Computed values

Formula, Method, Energy of segregation per defect [eV]
Mo Σ3(111) GB with interstitial S at site 1, "r²SCAN (VASP, on a learned potential's structure, cutoff ev: 450, mesh ang: 32, semicore: True)", -2.25